At the r²SCAN molecular dynamics level, one impact of a neutral 4 eV Xe atom on bare Pt(111) surface (polar angle of incidence 45°, impact parameters of 1.72 Å and 1.99 Å with respect to two first-layer Pt atoms, surface temperature 0 K, depth counted downward from the top host atom) (remark: one trajectory, not a mean) shows a potential energy gained by the system at time 1.3 fs of -0.06 eV, a potential energy gained by the system at time 27.2 fs of -0.10 eV, a potential energy gained by the system at time 53.7 fs of -0.11 eV, a potential energy gained by the system at time 80.2 fs of -0.03 eV, a potential energy gained by the system at time 107.3 fs of 0.36 eV and a potential energy gained by the system at time 136.7 fs of 1.41 eV.

At the r²SCAN molecular dynamics level, one impact of a neutral 50 eV Ar atom on bare m-HfO2(-111) surface (perpendicular impact on a slab at 0 K, lateral offsets of 0.80 Å from O lying 1.2 Å below the uppermost host atom and 1.59 Å from Hf lying 1.2 Å below it, depth negative above that atom) (remark: one trajectory, not a mean) shows a potential energy gained by the system at time 25.2 fs of 21.40 eV, a potential energy gained by the system at time 30.4 fs of 18.11 eV, a potential energy gained by the system at time 79.3 fs of 28.62 eV, a potential energy gained by the system at time 173.9 fs of 25.46 eV, a potential energy gained by the system at time 244.6 fs of 24.22 eV and a potential energy gained by the system at time 384.7 fs of 18.89 eV.